| compound | system | theory | remark | result |
|---|---|---|---|---|
| a free-standing (111) film of 5 cation layers cut from non-polar orthorhombic (Pbcn) Hf0.5Zr0.5O2 | indexed on a 4.9 × 5.7 × 5.2 Å cell, Hf and Zr in alternate planes, with 4 H2O taken up on each face per 48 Å² cell | one-shot HSE06 on r2SCAN+rVV10 orbitals and geometries | not checked against measurements; some molecules are loosely bound and turn easily; sensitive to the arrangement of H; the k-mesh can miss a band edge | E_EA from the bulk CB edge on the high-vacuum-level side of the film 1.75 eV; electron affinity from the bulk CBM at the surface with the lower vacuum level 1.00 eV |
| freestanding ZrO2 membrane with (100) faces and 8 cation layers, derived from the tetragonal P42/nmc polymorph | indexed on a 3.6 × 3.6 × 5.2 Å cell, with 3 × (O added as a peroxide) on each face per 37 Å² cell | one-shot HSE06 on r2SCAN+rVV10 orbitals and geometries | not checked against measurements; it may have no barrier to the lower form; only metastable; the k-mesh can miss a band edge | average bulk-based EA of the two surfaces 1.79 eV |
| a free-standing (001) film of 6 cation layers cut from polar orthorhombic (Pca21) HfO2 | polar axis c, at +1.5% biaxial strain, with 1 × (OH⁻ added on the positive face and H⁺ added on the negative face) per 27 Å² cell | r2SCAN+rVV10 | not checked against measurements; sensitive to the arrangement of H; the k-mesh can miss a band edge | EA (bulk band edge, positive polar face) 1.96 eV; E_vac − E_CBM(bulk) at the negative polar face 1.66 eV |
| free-standing (001)-oriented anatase TiO2 film (I41/amd, 6 cation layers thick) | 2×2 cell, with 1 NH3 taken up on each face per 57 Å² cell | r2SCAN+rVV10 | not checked against measurements; sensitive to the arrangement of H; the k-mesh can miss a band edge | average bulk-based EA of the two surfaces 5.55 eV |